LDA gives Mo3ReS8 in P-6m2 (-3% uniaxial strain along [1-100]) a density of states within about 0.4 eV of the Fermi level of 0.238 states/eV per atom.
RPBE predicts that Fe3Co2Mn7 in P-4m2 has a density of states within about 0.4 eV of the Fermi level of 1.475 states/eV per atom.
LDA predicts that TiV3O8 in Cm (-2.4% biaxial strain in the (001) plane) has a density of states within about 0.4 eV of the Fermi level of 0.434 states/eV per atom, a spin polarisation near the Fermi level of 75.71 % and a largest spin moment on one atom of 1.103 μB.
WC predicts that PdCu7In4 in P-3m1 (+0.5% strain applied along the [11-20] axis) has a density of states within about 0.4 eV of the Fermi level of 0.229 states/eV per atom.